Calculated properties

Hf3Al4B2 (R32) by OFR2 (remark: doubtful: the cell and its end members may not have kept one structure) -> ΔE_mix vs. P6/mmm HfB₂ and P6/mmm HfAl₂ 347.3 meV/atom